compound	case	functional	remark	interstitial F energy relative to the most stable F site there [eV]
diffusion of F along the coincidence interface between Cu(111) and N-terminated TiN(111)	4:3 heterointerface supercell, azimuthal angle 30°, misfit strain of -2.4% and -2.4% accommodated in TiN	r2SCAN	this method missed its lab check; an idealized interface; some host atoms leave their sites in the lowest form	1.31